First-principles data

* Co2Pt4AuCu (P4mm), -1.5% biaxial strain in the (110) plane: r²SCAN net magnetic moment μ 0.67 μB/atom
* Sm2BiO2 (I4/mmm), on the lattice of La2BiO2: GGA-PBEsol net magnetic moment μ 2.06 μB/atom
* Zr4Cr3C2N5 (R3m, no. 160): rMS-RPBEl net magnetic moment μ 0.53 μB/atom
* CrWTiHf2N5 (Imm2, no. 44): GGA-PBEsol net magnetic moment μ 0.18 μB/atom
* Hf2TaVS8 (P3m1, no. 156), keeping the Hf2TaZrS8 lattice: rVV10 (remark: doubtful) net magnetic moment μ 0.09 μB/atom
* Sr2YFeO6 (Fm-3m, no. 225): r²SCAN+SOC net magnetic moment μ 0.30 μB/atom
* MnFe5CoGe (P2/m, no. 10), (100) biaxial strain, ε∥ = +3%, ε⊥ = 0: HISS (remark: doubtful: the cells may be in different spin or electronic states, so their differences needn't come from the stated change) net magnetic moment μ 2.58 μB/atom
* Ti2Cu3 (I4/mmm, no. 139), (001) biaxial strain, ε = -1%: HISS (remark: doubtful: the cells may be in different spin or electronic states, so their differences needn't come from the stated change) net magnetic moment μ 0.35 μB/atom
* Co2Pt (Cmcm), spins parallel: GGA-PBEsol net magnetic moment μ 1.26 μB/atom
* FeCo2Al4 (I4/mmm, no. 139): r²SCAN (remark: doubtful) net magnetic moment μ 0.03 μB/atom
* HoTeH (P-6m2, no. 187): r²SCAN (remark: not the ground state) net magnetic moment μ 1.30 μB/atom
* Fe4Pd3Ni (I4/mmm): LDA (VWN) net magnetic moment μ 1.60 μB/atom
* Eu2AgAuAs2 (P-6m2, no. 187): GGA-PBEsol net magnetic moment μ 2.33 μB/atom
* MnPdSb4 (P2/m), spins up-down-up-down: HSEsol net magnetic moment μ 0.00 μB/atom
* CrPt3 (P63/mmc), spins parallel: OFR2 net magnetic moment μ 0.66 μB/atom; vs experiment: CrPt3 (Cu3Au type, Pm-3m): saturation moment per atom = 0.545 μB (0 K, ordered state)
* CrV2ZnN (P4/mmm, no. 123): r²SCAN (remark: doubtful) net magnetic moment μ 0.10 μB/atom